Simulation summary

When antipolar orthorhombic (Pbca) HfO2 with Y on 6.25% of the cation sites and compensating vacancies on 1.56% of the O sites (clamped to the polar phase's (111) plane at -2% biaxial strain, in its own lowest orientation, one quasi-random Hf30Y2O63 cell) is calculated with DFT-LDA (remark: not checked against measurements), the energy relative to the polar orthorhombic Pca2_1 film is -11.3 meV per formula unit.